[GGA-PBEsol] Cd1 Hg2 Te5 Zn2 [Imm2], uniaxial strain ε = +0.75% along [100]: longest distance from Zn to its first shell of neighbours = 2.667 Å, mean transverse strain = -0.239 %
[GGA-PBEsol] Zn3STe2 [C222], +2.4% biaxial strain in the (001) plane: longest distance from Zn to its first shell of neighbours = 2.636 Å, strain normal to the (001) plane = -2.821 %
[GGA-PBEsol] Cd1 O3 Zn2 [Cm], uniaxial strain ε = +3% along [100]: longest distance from Zn to its first shell of neighbours = 2.031 Å, mean transverse strain = -1.083 %
[GGA-PBEsol] Cd2 Te3 Zn1 [Imm2], uniaxial strain ε = -0.75% along [001]: longest distance from Zn to its first shell of neighbours = 2.659 Å, mean transverse strain = 0.296 %
[GGA-PBE] Mg1 O4 Zn3 [Pmm2], uniaxial strain ε = +0.8% along [100]: longest distance from Zn to its first shell of neighbours = 2.010 Å, mean transverse strain = -0.284 %
[GGA-PBE] Fe6 Si1 Zn1 [P2/m], uniaxial strain ε = -0.8% along [100]: longest distance from Zn to its first shell of neighbours = 3.026 Å, mean transverse strain = 0.156 %
[r²SCAN] Zn7S6Se [Imm2], -1.5% biaxial strain in the (001) plane: longest distance from Zn to its first shell of neighbours = 2.428 Å, strain normal to the (001) plane = 1.737 %
[r²SCAN] CdZn3Se2Te2 [Pm], at 0.5 GPa: longest distance from Zn to its first shell of neighbours = 2.653 Å, change in volume = -0.935 %
[GGA-PBE] Zn3SSeTe [Cm], -2.4% uniaxial strain along [010]: longest distance from Zn to its first shell of neighbours = 2.651 Å, mean transverse strain = 0.664 %
[GGA-PBE] Ca2 Ge3 H2 Zn1 [Pm], +0.8% biaxial strain parallel to (100): longest distance from Zn to its first shell of neighbours = 1.750 Å, strain normal to the (100) plane = -0.545 %
[DFT-LDA] Hg2 Se1 Te4 Zn3 [Imm2], +3% biaxial strain parallel to (001): longest distance from Zn to its first shell of neighbours = 2.636 Å, strain normal to the (001) plane = -4.003 %
[GGA-PBE] Pt1 Sr1 Zn1 [Ima2], -1.6% biaxial strain parallel to (001) (remark: doubtful): longest distance from Zn to its first shell of neighbours = 2.737 Å
[GGA-PBE] Cd1 S2 Se2 Zn3 [Cmm2], +0.8% biaxial strain parallel to (100): longest distance from Zn to its first shell of neighbours = 2.491 Å, strain normal to the (100) plane = -0.613 %
[GGA-PBE] Mg1 O5 Zn4 [Cm], -1.2% biaxial strain parallel to (100): longest distance from Zn to its first shell of neighbours = 2.005 Å, strain normal to the (100) plane = 1.264 %